Computed values

Within PBEsol, the AlFe$_5$V$_4$ (110) surface [P4/mmm, #123] (film 4.0 angstroms in thickness) (remark: doubtful) is found to have a DOS near E$_F$ (about ±0.2 eV) of 1.144 states/eV per atom, a spin polarization near the Fermi level of -22.24 % and a highest spin moment of any atom of 0.864 μB.
Within PBEsol, bismuth replacing zinc (site 2 of 2) in wurtzite-derived N$_4$WZn$_3$ (1 out of 12) is found to have a M$_{tot}$ per cell of 0.973 μB and a highest spin moment of any atom of 0.103 μB.
the Au$_2$CoCuSn$_4$ (11-20) surface [P3m1, #156] (film 10.3 angstroms in thickness) was studied in PBEsol, where its surface energy σ equals 1.01 J m⁻².
Within r2SCAN, Te$_2$V$_3$ [I4/mmm, #139] is found to have a DOS near E$_F$ (about ±0.4 eV) of 0.668 states/eV per atom.
Within r²SCAN+D3(BJ)-ATM, the (10-10) surface of La3BiSe2 [P-3m1] (3.8 Å film) (remark: doubtful) is found to have a DOS near E$_F$ (about ±0.2 eV) of 0.153 states/eV per atom.
Within rSCAN, WAlO4 [I41/a] (remark: doubtful: it includes the strain energy of another functional's geometry) is found to have a formation energy per atom of -2.61 eV/atom.
Within HSE06, the As$_4$GaIn$_4$P (010) surface [Cm, #8] (film 4.2 angstroms in thickness) is found to have a mean NN distance of 2.488 Å, a film thickness (nucleus to nucleus) of 2.988 Å and a shortest interatomic distance of 2.337 Å.
Within HSE06, Be$_3$S$_2$Te$_2$Zn [Cmm2, #35] is found to have a formation energy per atom of -0.70 eV/atom.
Within MACE-MPA-0 (machine-learned potential), AlCoRh$_2$ [P3m1, #156] (remark: without LO-TO splitting) is found to have a top zone-centre optical mode of 323 cm⁻¹.
Within r2SCAN, ruthenium replacing platinum (site 1 of 3) in tetragonal AlPt$_3$ [P4/mbm, #127] (1 out of 24) is found to have a DOS near E$_F$ (about ±0.4 eV) of 0.584 states/eV per atom.
PtTe [P63/mmc] was studied in r2SCAN, where its a-axis lattice constant equals 4.239 Å, its lattice parameter c equals 5.630 Å, its density ρ equals 12.23 g cm⁻³, its mean NN distance equals 2.819 Å and its shortest interatomic distance equals 2.815 Å. Experiment gives it a = 4.111, c = 5.446 Å (NiAs type).
The neutral phosphorus vacancy in P$_{12}$Ru$_4$Th [Im-3, #204] (34 atoms per supercell) was studied in PBEsol, where its calculated energy of the lowest unoccupied state relative to the highest occupied state equals 0.000 eV.